According to r2SCAN molecular dynamics, the recoil ejection of Mo from the surface of bare (211) face of Mo (single trajectory, 7.444 eV recoil of the topmost Mo atom along the outward surface normal, 8 Mo–Mo bonds to the substrate, cell area 0.97 nm², T = 0 K) has a maximum attractive force on the departing Mo atom of 3.93 eV/Å, a Mo rise at F$_{max}$ of 0.56 angstrom, a polar angle of the outgoing velocity as the Mo comes free of 1 deg, a lateral kinetic energy of the Mo atom as it clears the surface of 0.00 eV, a slab KE as Mo clears the surface of 0.18 eV and a largest substrate-atom displacement u$_{max}$ at the instant the emitted Mo gets clear of 0.17 angstrom.